First-principles data

At the ωB97M-V/SMD//B3LYP-D4 level, the aqueous reaction HF + [SiF3(OAl(OH)3)]⁻ → SiF4 + [Al(OH)4]⁻ (1 M in pure H2O, no dissociation, no explicit solvent waters) (remark: checked against only a few measurements; the continuum hydrates HF too weakly; continuum solvation is poor at so high a charge) shows a reaction Gibbs energy ΔrG at 25 °C of 29.8 kJ mol⁻¹ and an electronic reaction energy of 39.2 kJ mol⁻¹. According to PBE0-D3(BJ)/SMD//B3LYP-D4, the aqueous-phase reaction between SiH(CH3)3 and H2O2 forming Si(OH)(CH3)3 and H2O (1 M in pure H2O, no dissociation, no explicit solvent waters) (remark: checked against only a few measurements) has a reaction Gibbs energy ΔrG at 25 °C of -428.4 kJ mol⁻¹. At the r2SCAN-D4/SMD//B3LYP-D4 level, the aqueous reaction CH3C(O)OOH + H16GeO2Si9 (SMILES O[Si]1(O)[SiH]2[SiH2][SiH]3[SiH2][SiH]([SiH2]2)[SiH2][GeH]1[SiH2]3) → CH3COOH + H16GeO3Si9 (SMILES O[Si]1(O)[O][GeH]2[SiH2][SiH]3[SiH2][SiH]([SiH2][SiH]1[SiH2]3)[SiH2]2) (1 M in pure H2O, no dissociation, no explicit solvent waters) (remark: checked against only a few measurements) shows a reaction Gibbs energy ΔrG at 25 °C of -432.9 kJ mol⁻¹. According to PBE0-D3(BJ)/SMD//B3LYP-D4, the aqueous reaction NH2OH + GeH2(OH)(GeH3) → GeH2(OH)(ONH2) + GeH4 (undissociated molecules at 1 mol/L in pure water, no explicit solvent) (remark: checked against only a few measurements) has a reaction Gibbs energy ΔrG at 25 °C of 2.5 kJ mol⁻¹. According to ωB97M-V/SMD//B3LYP-D4, the conversion of HCl + Mo(O)2(OH)(NHMo(O)2(OH)) to Mo(O)2(OH)(NH2) + Mo(O)2Cl(OH) in water (1 M in pure H2O, no dissociation, no explicit solvent waters) (remark: checked against only a few measurements) has a reaction Gibbs energy ΔrG at 25 °C of -78.5 kJ mol⁻¹ and an electronic reaction energy of -84.4 kJ mol⁻¹. According to DLPNO-CCSD(T)/CBS//B3LYP-D4 plus ωB97M-V/SMD solvation, the aqueous reaction HF + Sn(OH)3(OSiF3) → SiF4 + Sn(OH)4 (undissociated molecules at 1 mol/L in pure water, no explicit solvent) (remark: checked against only a few measurements; the continuum hydrates HF too weakly) has a reaction Gibbs energy ΔrG at 25 °C of -12.8 kJ mol⁻¹. At the LC-ωPBE-D3(BJ)/SMD//B3LYP-D4 level, the aqueous-phase reaction between HCl and Al(OH)2(PH2)(H2O) forming PH3 and AlCl(OH)2(H2O) (1 M in pure H2O, no dissociation, no explicit solvent waters) (remark: checked against only a few measurements) shows a reaction Gibbs energy ΔrG at 25 °C of -125.2 kJ mol⁻¹. At the ωB97M-V/C-PCM//B3LYP-D4 level, the aqueous-phase reaction between H2O2 and AlCl2(NH2)(H2O) forming AlCl2(ONH2)(H2O) and H2O (1 M in pure H2O, no dissociation, no explicit solvent waters) (remark: checked against only a few measurements) shows a reaction Gibbs energy ΔrG at 25 °C of -97.3 kJ mol⁻¹. According to LC-ωPBE-D3(BJ)/SMD//B3LYP-D4, the aqueous-phase reaction between SiF3(AsH2) and H2O forming SiF3(OH) and AsH3 (1 M in pure H2O, no dissociation, no explicit solvent waters) (remark: checked against only a few measurements) has a reaction Gibbs energy ΔrG at 25 °C of -75.3 kJ mol⁻¹. According to ωB97M-V/SMD//B3LYP-D4, the aqueous-phase reaction between SiH2(CH3)2 and H2O2 forming SiH(OH)(CH3)2 and H2O (1 M in pure H2O, no dissociation, no explicit solvent waters) (remark: checked against only a few measurements) has a reaction Gibbs energy ΔrG at 25 °C of -430.9 kJ mol⁻¹ and an electronic reaction energy of -447.2 kJ mol⁻¹. At the DLPNO-CCSD(T)/CBS//B3LYP-D4 plus ωB97M-V/SMD solvation level, the aqueous-phase reaction between Br2 and Al(OH)2(PH2)(H2O) forming PH2Br and AlBr(OH)2(H2O) (1 M in pure H2O, no dissociation, no explicit solvent waters) (remark: checked against only a few measurements) shows a reaction Gibbs energy ΔrG at 25 °C of -242.5 kJ mol⁻¹. According to LC-ωPBE-D3(BJ)/SMD//B3LYP-D4, the aqueous-phase reaction between H2O2 and GeH(GeH3)(SiH3)2 forming H2O and Ge(OH)(GeH3)(SiH3)2 (1 M in pure H2O, no dissociation, no explicit solvent waters) (remark: checked against only a few measurements) has a reaction Gibbs energy ΔrG at 25 °C of -343.7 kJ mol⁻¹. At the ωB97M-V/SMD//B3LYP-D4 level, the aqueous-phase reaction between H2O and Sn(OH)3(OSnF3) forming SnF3(OH) and Sn(OH)4 (1 M in pure H2O, no dissociation, no explicit solvent waters) (remark: checked against only a few measurements) shows a reaction Gibbs energy ΔrG at 25 °C of -9.1 kJ mol⁻¹ and an electronic reaction energy of 14.5 kJ mol⁻¹. At the DLPNO-CCSD(T)/CBS//B3LYP-D4 plus ωB97M-V/SMD solvation level, the aqueous reaction CH3C(O)OOH + GeF2(OH)(SiH3) → CH3COOH + GeF2(OH)(OSiH3) (undissociated molecules at 1 mol/L in pure water, no explicit solvent) (remark: checked against only a few measurements) shows a reaction Gibbs energy ΔrG at 25 °C of -427.8 kJ mol⁻¹. At the PBE0-D3(BJ)/SMD//B3LYP-D4 level, the aqueous reaction HF + AlCl2(PH2)(H2O) → PH3 + AlFCl2(H2O) (undissociated molecules at 1 mol/L in pure water, no explicit solvent) (remark: checked against only a few measurements; the continuum hydrates HF too weakly) shows a reaction Gibbs energy ΔrG at 25 °C of -125.9 kJ mol⁻¹. At the LC-ωPBE-D3(BJ)/SMD//B3LYP-D4 level, the aqueous reaction S(O)2(OH)(OOH) + SiH(SiH3)(OSiH3)2 → H2SO4 + SiH(OSiH3)3 (undissociated molecules at 1 mol/L in pure water, no explicit solvent) (remark: checked against only a few measurements) shows a reaction Gibbs energy ΔrG at 25 °C of -566.0 kJ mol⁻¹.